Calculated properties

Within DFT (PBEsol), the (110) surface of HfZrO4 (I41/a) (5.4 Å film) (remark: doubtful) is found to have a shortest distance between two atoms of 1.952 Å.